Computed values

Compound & Symmetry & Method & Mean plasma frequency [eV] \\
\hline
intermetallic SrCu$_{2}$Ga & Fm$\bar{3}$m, cubic & r²SCAN, from the Fermi surface & 5.84 \\
Sc$_{3}$SiC & Pm$\bar{3}$m, cubic & r²SCAN, from the Fermi surface & 3.15 \\